First-principles data

crystal & space group & functional & remark & result \\
\hline
Ca2PdZn3 & R-3m & r2SCAN & - & phonon-limited in-plane resistivity ρ_ab at room temperature 15.33 μΩ-cm; ρ_ph(300 K) along c 18.53 μΩ-cm; λ_e-ph 0.470; electron mean free path (EMFP) at room temperature 7.096 nm \\
ordered AlTe0.5Se0.5 & C2 & r2SCAN & - & mean Te–neighbor distance (6 nearest neighbors) 2.882 Å; mean Se–neighbor distance (6 nearest neighbors) 2.785 Å \\
RbK2TlI4 & P2/m & PBEsol & - & atomic volume 43.8 Å³/atom \\
Mg4Mn4Si3Ge & I4mm & PBEsol+SOC & not the ground state & magnetic moment 0.64 μB/atom \\